orthorhombic TiMoN2 (Amm2)
functional: optB86b-vdW
remark: doubtful: it includes the strain energy of another functional's geometry
formation energy: -1.29 eV/atom

tetragonal Zr2Al (I4/mcm), +4.5% strain along [100], no Poisson relaxation
functional: PBEsol
computed band gap: 0.00 eV
lab value: unstrained Zr2Al (phase not stated): band gap 0 eV (metallic, no gap)

orthorhombic YGaTe3 (Cmc21)
functional: rVV10
computed smallest direct gap: 0.287 eV

Heusler MnCo2Sb
functional: HSE06
density of states within about 0.2 eV of the Fermi level: 0.214 states/eV per atom
spin polarisation near the Fermi level: 36.99 %
largest spin moment on one atom: 3.879 μB

monoclinic In6PSb2As3 (C2)
functional: PBEsol
formation energy: -0.14 eV/atom

tetragonal RhPt2Mg3 (P4/mmm)
functional: rVV10
formation energy: -0.76 eV/atom

cubic TiMnCoSn (F-43m)
functional: PBEsol
computed band gap: 0.00 eV

tetragonal Ni2PdSn (P4/mmm)
functional: r²SCAN
remark: doubtful
phonon-limited resistivity at 300 K: 42.3 μΩ cm

cubic MgZr3N (Pm-3m)
functional: PBEsol
computed band gap: 0.00 eV

cubic LiCo2Si (Fm-3m)
functional: WC
formation energy: -0.42 eV/atom

tetragonal BaGe3Si (I4mm)
functional: PET-MAD-S 1.6 (machine-learned potential)
remark: doubtful: it relaxed to a cell whose proportions differ from the given one's by over 8%
formation energy: -0.19 eV/atom

trigonal CsNaCd2Sb2 (P-3m1)
functional: PBEsol
density of states within about 0.2 eV of the Fermi level: 0.068 states/eV per atom
shear modulus (Hill average): 15.80 GPa
Young's modulus (Hill average): 39.53 GPa
elastic constant C11: 68.51 GPa
elastic constant C12: 22.19 GPa
elastic constant C13: 12.95 GPa

hexagonal AuAl (P6/mmm)
functional: optB86b-vdW
volume: 19.5 Å³/atom

body-centered cubic vanadium, input structure in space group R-3m
functional: N12-SX
density of states within about 0.2 eV of the Fermi level: 1.184 states/eV per atom
mean Fermi velocity: 6.092 10⁵ m/s
energy relative to the bcc structure: 0.00 meV/atom

tetragonal ordered Zr0.25Ti0.75Ag (P4mm)
functional: PET-MAD-S 1.6 (machine-learned potential)
remark: without LO-TO splitting
highest zone-center phonon frequency: 266 cm-1

rhombohedral SnGe2C (R3m), at p = 4 GPa
functional: HSEsol
density of states within about 0.2 eV of the Fermi level: 0.016 states/eV per atom